Calculated properties

At the PBE0-D3(BJ) on a saddle from the learned potential OrbMol-v2 level, the gas-phase oxidative addition Rh(C2H4)Cp + Cl2 → Rh(C2H4)CpCl2 (remark: not checked against measurements; DFT didn't confirm this saddle) shows an E$_{el}$(TS) − ΣE_el(isolated reactants) for the singlet path of -150.4 kJ/mol. According to ωB97M-V on a saddle from the learned potential OrbMol-v2, the gas-phase oxidative addition CuCp + CH4 → CuH(CH3)Cp (remark: not checked against measurements; DFT didn't confirm this saddle) has a triplet-path TS energy relative to the isolated reactants (electronic, no ZPE) of 320.1 kJ/mol. According to r2SCAN-D4 on a saddle from the learned potential OrbMol-v2, the homogeneous gas reaction IrH(PF$_3$)$_4$ + SiH$_2$ → Ir(SiH$_3$)(PF$_3$)$_4$ (bond insertion) (remark: not checked against measurements; DFT didn't confirm this saddle) has an E$_{el}$(TS) − ΣE_el(isolated reactants) for the singlet path of 6.3 kJ/mol. According to r2SCAN-D4 on a saddle from the learned potential OrbMol-v2, Ni(CO)$_3$ + HBr → NiHBr(CO)$_3$ (gas phase, oxidative addition) (remark: not checked against measurements; DFT didn't confirm this saddle) has a relative electronic energy of the singlet TS for step 2 of 2 (separated reactants taken as zero) of 34.5 kJ/mol. According to ωB97M-V on a saddle from the learned potential OrbMol-v2, RuH$_2$(PF$_3$)$_3$ + HI → RuH$_3$I(PF$_3$)$_3$ (gas phase, oxidative addition) (remark: not checked against measurements; DFT didn't confirm this saddle) has a relative electronic energy of the singlet TS for step 2 of 2 (separated reactants taken as zero) of -74.8 kJ/mol. According to PBE0-D3(BJ) on a saddle from the learned potential OrbMol-v2, the gas-phase addition CrO2Cl2 + HI → CrO(OH)Cl2I (remark: not checked against measurements; DFT didn't confirm this saddle) has an E$_{el}$(TS) − ΣE_el(isolated reactants) for the singlet path of 4.9 kJ/mol. According to PW6B95-D3(BJ) on a saddle from the learned potential OrbMol-v2, the gas-phase oxidative addition MoHCp(CO)2 + N2H4 → MoH(NH2)2Cp(CO)2 (remark: not checked against measurements; DFT didn't confirm this saddle) has an E$_{el}$(TS) − ΣE_el(isolated reactants) for the singlet path of 100.0 kJ/mol. At the PW6B95-D3(BJ) on a saddle from the learned potential OrbMol-v2 level, the gas-phase protolysis RuHF4 + H2 → RuH2F3 + HF (remark: not checked against measurements; DFT didn't confirm this saddle) shows a transition-state electronic energy relative to the separated reactants (quartet path, step 2 of 2) of 126.3 kJ/mol.